formula  space group  case  method  Seebeck coefficient (1e+18 cm⁻³ doping, 300 K) [μV K⁻¹]  Seebeck coefficient (1e+19 cm⁻³ doping, 300 K) [μV K⁻¹]  Seebeck coefficient (1e+20 cm⁻³ doping, 300 K) [μV K⁻¹]  Seebeck coefficient (1e+21 cm⁻³ doping, 300 K) [μV K⁻¹]
rhombohedral Ga2CaAs2O7  R32, #155  free holes  r2SCAN with spin–orbit coupling  764  566  369  177